Computed values

## FeSi-type osmium monosilicide (P2₁3), temperature: 600, bands: hse06, carriers: holes, doping: 19
phonons at Γ and the response to a field (r2SCAN) results
static dielectric constant used in AMSET: 33.0
effective PO phonon energy ħω_PO: 50 meV

## MnFeCo4GaSi (P4/mmm), (100) surface
r²SCAN results
specific surface energy: 2.32 J m⁻²

## Ba₂TiTa₂O₁₂B₂ (R-3)
r2SCANh, of the electrons alone, at long wavelengths results
n_max − n_min: 0.229
refractive index (RI): 1.922

## Cs₂AlReC₆N₆(410) surface (Fm-3m)
r2SCAN+rVV10 results
specific surface energy: 0.81 J m⁻²

## Zn₂CdSe₃ (Cmc2₁)
r2SCAN+rVV10 results
net magnetic moment μ: 0.00 μB/atom

## thionyl fluoride (P2₁2₁2₁)
optB86b-vdW results
mass density: 2.18 g/cc
formation energy ΔEcp relative to the most competing phases: 13 meV per atom

## Pd₅BaSb₄ (I-4)
r²SCAN results
mass density: 7.97 g/cc
formation energy ΔEcp relative to the most competing phases: 86 meV per atom
cohesive energy: 3.84 eV per atom
Fermi-level density of states: 0.41 per eV per atom

## SnHg₂Ag₃CsAs₄Te₂Se₁₀ (C2)
r2SCAN+rVV10 results
phonon thermal conductivity κph in the direction where it is highest, from the Boltzmann equation with r2SCAN at 300 K: 0.25 W m⁻¹ K⁻¹

## Rb6PdGe4Cl24 (Cm)
r2SCAN+rVV10 results
formation enthalpy: -1.52 eV per atom

## In₃Mg₂LiNa₂ (P-4m2)
r²SCAN results
volume per atom: 22.7 Å³/atom

## Ge₅As₅P₂₄ (P-1)
r2SCAN+rVV10 results
formation enthalpy: 0.00 eV per atom

## Li7MgCu4Ge3Si (R3m)
r2SCAN+rVV10 results
B0: 71 GPa

## Ag₄MgBa(201) surface (Cmmm)
r²SCAN results
specific surface energy: 0.67 J m⁻²

## magnesium polonide(01-12) surface (R-3m)
r2SCAN+rVV10 results
specific surface energy: 0.47 J m⁻²

## V2CoNi (P4/mmm)
PBEsol results
formation enthalpy: -0.19 eV per atom

## BeTi₃B₅ (P-62m)
PBEsol results
electron-phonon resistivity at 300 K: 7.5 μΩ-cm

## LiIn4P3TeS (Imm2)
r2SCAN+rVV10 results
mass density: 4.57 g/cc
formation energy ΔEcp relative to the most competing phases: 17 meV per atom
cohesive energy: 3.41 eV per atom

## NiLa₂Se₂S₂ (I4/mmm)
PBEsol results
B0: 85 GPa

## SnAl₃LiSb₂ (Imm2)
a fit to the RPA's screening (on r2SCAN's bands) results
screening parameter μ: 1.12 Å⁻¹

## SnIrHf (P-62m)
r2SCAN, with independent particles results
film extinction coefficient at 193 nm: 2.28
film n at 193 nm: 1.85
absorber thickness for OD = 3 at λ = 193 nm: 47 nm

## Rh₂TeO₆ (Pnnm)
r²SCAN results
net magnetic moment μ: 0.00 μB/atom

## MgSb₂Te₄ (R-3m)
r2SCAN+D4 results
volume per atom: 31.7 Å³/atom

## NaCuO2 (C2/m)
PBEsol with ACBN0's U's results
site-averaged ACBN0 Hubbard correction U for the p manifold of the anion with the highest electronegativity: 4.4 eV

## AlGa₁₂InN₁₄ (P3)
r²SCAN results
B0: 193 GPa

## Mo₂V₂C₃ (I4/mmm)
r²SCAN results
net magnetic moment μ: 0.00 μB/atom

## HfTe₂O₆ (P2₁/c), temperature: 300
r2SCAN+rVV10 results
c-axis phonon thermal conductivity κph at T = 300 K (Boltzmann transport equation, r²SCAN meta-GGA): 1.30 W m⁻¹ K⁻¹

## GaGeSe (R-3m)
an optimally tuned hybrid (PBE-based, with a spin-orbit correction) results
calculated Eg,dir − Eg,fund (OT hybrid functional): 0.00 eV

## ZnSiSe₃ (Cm)
r2SCAN+rVV10 results
G: 25 GPa
Young's modulus (Y): 62 GPa

## Pd2Pt (C2/m)
optB86b-vdW results
volume per atom: 15.0 Å³/atom

## Ca₂O₂F₂ (P6₃/mmc)
the Bethe-Salpeter equation for an X-ray absorption spectrum (on r2SCAN's bands) results
BSE-calculated cross-section σ at the first peak of the oxygen K-edge NEXAFS spectrum: 5.54 Mb

## SnSc₂Te₄ (Pnma)
HSE06 results
volume per atom: 30.4 Å³/atom

## PdMgAs (I4/mmm)
linear response in r2SCAN results
λep (r2SCAN): 0.28